Simulation summary

Ca<sub>4</sub>Ag<sub>2</sub>InGa in R-3m, #166, (11-20) surface plane, 7.8 Å film by r2SCAN+SOC → workfunction 3.3 eV
YCu<sub>3</sub>P<sub>2</sub> in P-3m1, #164, (11-20) surface plane, 7.9 Å film by r2SCAN → workfunction 3.7 eV
HfZrTi2Se8 in C2/m, sheet, 2 layers by rVV10 → workfunction 5.5 eV
La<sub>4</sub>Ag<sub>3</sub>Cu in P4/mmm, #123, (110) surface plane, 7.8 Å film by HSE03 → workfunction 2.9 eV
Co<sub>4</sub>Ni<sub>3</sub> in Immm, #71, (110) surface plane, 6.0 Å film by PBEsol → workfunction 5.2 eV
Y<sub>3</sub>PtGa<sub>3</sub>Sn<sub>2</sub> in P-62m, #189, (10-10) surface plane, 12.5 Å film by HSE06 → workfunction 3.5 eV
Nb<sub>3</sub>Au in P4/mmm, #123, (110) surface plane, 7.1 Å film by r2SCAN → workfunction 4.4 eV
Ti<sub>2</sub>SiAsTe<sub>2</sub>, neutral As on the Ti site in a sheet, 24-atom cell by BEEF-vdW (remark: doubtful) → workfunction 4.8 eV